Simulation summary

With HSE06, we obtain for K2Pd3S4 (space group Fddd) a calculated minimum vertical gap between the valence and conduction bands of 2.26 eV and a calculated E_g^SOC of 2.18 eV. With HSE06, we obtain for chalcopyrite CuInS2 (space group I-42d) a net magnetization of 0.00 μB per atom.